When CsMgCuSe2 in Cmme, no. 67 is calculated with HSE06, the theoretical smallest direct gap is 3.382 eV.

We ran LDA on In2Al3P4Sb in R3m, no. 160 and found that its hole mass (harmonic mean over directions) is 0.263 m_e.

When Rb2ScInI4Br2 in P-1, no. 2 is calculated with PBEsol, the lowest optical phonon at the zone centre (negative if imaginary) is 22.36 cm⁻¹, the mean electronic relative permittivity is 4.585 and the long-wavelength refractive index (mean over directions) is 2.141.

We ran HSE06 on ScPdNi4 in F-43m, no. 216 and found that its density of states within about 0.4 eV of the Fermi level is 0.698 states/eV per atom.

When InSnSb2 in R-3m, no. 166 is calculated with OFR2, the formation energy is -0.03 eV/atom.

We ran rVV10 on Sn2TiSe4Te2 in C2/m, no. 12 (at 6 GPa) and found that its density of states within about 0.2 eV of the Fermi level is 0.417 states/eV per atom.

We ran r2SCAN on CdIrF6 in R-3, no. 148 (remark: without LO-TO splitting) and found that its highest zone-center phonon is 626 cm-1.

When BaMgIn3 in I-4m2, no. 119 ((001) biaxial strain, ε = +0.5%) is calculated with r²SCAN+D3(BJ)-ATM+SOC, the density of states within about 0.2 eV of the Fermi level is 0.312 states/eV per atom, the energy relative to the unstrained cell is 0.402 meV/atom and the mean in-plane stress, positive in tension is 0.394 GPa.